| compound | case | functional | remark | log10 of the rate constant of crossing the barrier in s⁻¹ (from the adsorbed state, 100 °C) | log10 of the rate constant of crossing the barrier in s⁻¹ (from the adsorbed state, 200 °C) | log10 of the rate constant of crossing the barrier in s⁻¹ (from the adsorbed state, 300 °C) | log10 of the rate constant of crossing the barrier in s⁻¹ (from the adsorbed state, 400 °C) |
|---|---|---|---|---|---|---|---|
| dried amorphous SiO2, with strained, exposed Si and 1.4 free OH per nm² | reaction O-H* + SiH3(NiPr2) → O-SiH3* + HNiPr2 (first ligand exchange), cell area 1.45 nm² | transition-state theory on r2SCAN+rVV10 | this method missed its lab check on barriers; a more strongly bound state lies off this path; may bind too strongly, as part of the slab is held; one patch of a glass that a learned potential made; the gas binds more strongly elsewhere, from where a barrier would be higher | 7.9 | 8.8 | 9.4 | 9.8 |